First-principles data

SrNbO3 (C2/m, #12)
functional: DFT-LDA
near-Fermi-level density of states (DOS, window half-width ≈ 0.4 eV): 0.243 states/eV per atom

Zn2PCl, sheet
functional: DFT-LDA
electron affinity: 4.3 eV

ZrPtSi2 (Pmc2_1, #26), neutral platinum monovacancy (V_Pt), 32 atoms per supercell, pure elements as reference
functional: LAK
remark: doubtful: it includes the strain energy of another functional's geometry
energy of formation: 2.2 eV

(110) β-GaN surface, thickness t = 11.1 Å
functional: HSE06@PBE
ionisation energy: 6.6 eV
measured: GaN (P63mc): ionisation energy 7.5 eV (p-type; sum of electron affinity and band gap)

Ba3Sc2S6 (I4/mmm, #139)
functional: GGA-PBE
remark: doubtful: it includes the strain energy of another functional's geometry
ΔE_f: -2.0 eV per atom

C (I4_1/amd, #141), substitutional oxygen (O_C), doped at 1 in 32, biaxially strained by -1% in the (001) plane
functional: GGA-PBE
calculated widest gap in the density of states around E_F: 1.500 eV
calculated energy gap between occupied and unoccupied states: 0.975 eV
measured: undoped C (diamond, Fd-3m): band gap 5.45 eV

(001) rutile VO2 surface (P4_2/mnm, #136), thickness t = 7.0 Å
functional: GGA-PBEsol
average nearest-neighbour interatomic distance: 1.822 Å
distance between the top and bottom atomic planes of the slab: 5.596 Å
shortest interatomic distance: 1.760 Å

InGaZnO4 (Imma, #74)
functional: r2SCAN+D4
cell volume per atom: 11 Å³/atom

MnSb2F12, sheet
functional: GGA-PBEsol
ionisation energy: 7.9 eV

YB2, (11-20) film, about 10 Å thick, with Hf for the outermost Y
functional: GGA-PBEsol
average nearest-neighbour interatomic distance: 2.037 Å
height difference Δz between the highest and lowest atoms: 7.862 Å
d_NN between a substituted site and the rest of the film: 2.551 Å

In2AsP (P3m1), (11-20) surface, 4.2 Å film
functional: r2SCAN meta-GGA
average nearest-neighbour interatomic distance: 2.515 Å
distance between the top and bottom atomic planes of the slab: 2.756 Å
shortest interatomic distance: 2.486 Å

WPt (P4/mmm, #123)
functional: LAK
near-Fermi-level density of states (DOS, window half-width ≈ 0.4 eV): 0.668 states/eV per atom